Simulation summary

Mg₂AuBi (P4/mmm)
functional: r2SCAN
states at the Fermi level: 0.31 per eV per atom